DFT results

1. SrZr(PO4)2 (space group P-3m1): DFT (r2SCAN) electron mass (in the ab plane) 0.75 m_e, electron mass (along c) 1.7 m_e
2. Na$_2$Ba$_4$Ru$_2$O$_{11}$ (space group Amm2): DFT (r2SCAN) electron mass (along c) 7.1 m_e, electron mass (along b) 7.3 m_e, electron mass (along a) 18 m_e
3. Zn2AsAt (space group I-42d): r2SCAN+rVV10 electron mass (in the ab plane) 0.087 m_e, electron mass (along c) 0.10 m_e
4. NaLiCuH3 (space group P21/m): DFT (r2SCAN) electron mass (at 8° from [101]) 0.36 m_e, electron mass (along [10−1]) 0.84 m_e, electron mass (along b) 0.92 m_e
5. Pa$_2$TeO$_8$ (space group C2/m): DFT (r2SCAN) electron mass (at 20° from [101]) 0.70 m_e, electron mass (along b) 1.6 m_e, electron mass (at 18° from [10−1]) 4.7 m_e
6. Pb$_3$Bi$_2$Te$_2$Se$_4$ (space group R-3m): r2SCAN+rVV10 electron mass (in the ab plane) 0.13 m_e, electron mass (along c) 0.30 m_e
7. KNa$_2$AsS$_4$ (space group I-42m): r2SCAN+rVV10 electron mass (in the ab plane) 0.82 m_e, electron mass (along c) 0.65 m_e
8. K$_2$Cr$_2$AsSe$_6$ (space group C2/m): r2SCAN+rVV10 electron mass (at 6° from the normal to the bc plane) 2.2 m_e, electron mass (along b) 2.5 m_e, electron mass (at 6° from c) 4.9 m_e